- 4H-SiC(0001) with each top Si singly capped by H, 12.2 H per nm² of which are replaced by Br, removal of one surface atom as SiBr(g), 0.98 nm^2 surface supercell: rev-vdW-DF2//r²SCAN+rVV10 (remark: not checked against measurements; a rebuilt layer, which a real surface needn't reach; an upper bound; on the hexagonally stacked one of this polytype's two terraces) minimum removal energy over the sites sampled, any ligands coming from the surface 5.50 eV
- β-Si3N4(0001) with 6.0 OH and 6.0 NH per nm², after adsorbing 1.3 HF per nm², removal of one surface atom as NH3(g), 1.50 nm² cell: r²SCAN+rVV10 (remark: not checked against measurements; a rebuilt layer, which a real surface needn't reach; an upper bound; the starting surface has a lower form) minimum removal energy over the sites sampled, any ligands coming from the surface 0.73 eV
- I-adsorbed Si(100) (θ = 3.4 I/nm², clean starting surface: p(2×2), buckled dimers), removal of one surface atom as SiI(g), 1.18 nm^2 surface supercell: RPBE//r²SCAN+rVV10 (remark: not checked against measurements; an upper bound) minimum removal energy over the sites sampled, any ligands coming from the surface 4.80 eV
- Cl-exchanged Ge(111):H (one H per top Ge atom) with 7.2 H per nm² converted to Cl, removal of one surface atom as GeCl2(g), 1.25 nm^2 surface supercell: RPBE//r²SCAN+rVV10 (remark: not checked against measurements; an upper bound) minimum removal energy over the sites sampled, any ligands coming from the surface 1.58 eV
- initially bare tetragonal SrTiO3(001), TiO2-ended, after replacing 5.0 O per nm² by 2 F each, removal of one surface atom as TiF4(g), 1.21 nm² cell: HSE06//r²SCAN+rVV10 (remark: not checked against measurements; a rebuilt layer, which a real surface needn't reach; an upper bound; the slab may be too thin) minimum removal energy over the sites sampled, any ligands coming from the surface 5.13 eV